Computed values

Q: What does r2SCAN+rVV10 give for RbBaAlF$_6$ (P3m1, trigonal)?
A: The average volume per atom is 14 A^3/atom.

Task: estimate the r²SCAN result for ZrTi4C5 (R-3m).
Answer: ΔE$_f$ -0.9 eV per atom

Task: estimate the r²SCAN result for MnZr$_2$N$_3$ (Immm, orthorhombic).
Answer: computed band gap E$_g$ 0.0 eV

Q: What does r²SCAN give for Ba2CrPaO6 (P4/mbm)?
A: The theoretical density is 7.38 g cm⁻³, the formation energy ΔE$_{cp}$ relative to the most competing phases is 44 meV atom⁻¹ and the E$_{coh}$ per atom is 6.35 eV per atom.

Q: What does HSE give for SrSm$_2$BeO$_5$ (C222$_1$, orthorhombic) (remark: 4f moments left out)?
A: The magnetic moment per atom is 0.0 Bohr magnetons per atom.

Task: estimate the r2SCAN+U result for MnV$_3$O$_5$ (P$\bar{1}$, triclinic).
Answer: ΔE$_f$ -2.3 eV per atom

Q: What does r2SCAN+rVV10 give for monoclinic FeNbO$_4$ (P2/c, monoclinic)?
A: The largest atomic magnetic moment is 3.82 μ_B, the magnetisation μ$_{0M}$ is 0.00 T and the ferromagnetic stabilization energy relative to the lowest competing magnetic order is -62 meV per magnetic atom.

Task: estimate the r²SCAN result for Y$_2$Fe$_2$Br (P6$_3$/mmc, hexagonal) (remark: the magnetic order is undecided).
Answer: largest atomic magnetic moment 1.58 μ_B, magnetisation μ$_{0M}$ 0.00 T, magnitude of the spin polarization at the Fermi level 0.0 % and ferromagnetic stabilization energy relative to the lowest competing magnetic order -1 meV per magnetic atom

Q: What does r²SCAN give for MoPt (Pmma)?
A: The computed band gap E$_g$ is 0.0 eV.

Q: What does GGA-PBE give for rocksalt SnAs?
A: The ΔE$_f$ is -0.1 eV per atom.

Task: estimate the GGA-PBEsol result for LiGaS$_2$ (I$\bar{4}$2d, tetragonal).
Answer: magnetic moment per atom 0.0 Bohr magnetons per atom

Task: estimate the GGA-PBE result for scheelite-type BaMoO4 (I41/a).
Answer: ΔE$_f$ -2.6 eV per atom
As measured, BaMoO4 (I41/a) has a formation enthalpy of -370 kcal/mol, or -2.67 eV/atom (298 K).

Task: estimate the r²SCAN result for BaPtCl$_6$ (F$\bar{4}$3m, cubic).
Answer: magnetic moment per atom 0.0 Bohr magnetons per atom

Q: What does GGA-PBE give for ZrOF2 (P4/mmm)?
A: The magnetic moment per atom is 0.0 Bohr magnetons per atom.

Q: What does r²SCAN give for CaY$_2$I$_6$ (C2/m, monoclinic)?
A: The computed minimum direct band gap is 0.58 eV.

Task: estimate the r2SCAN+rVV10 result for Rb$_2$Ac$_2$SeS$_3$ (P3m1, trigonal).
Answer: average volume per atom 33 A^3/atom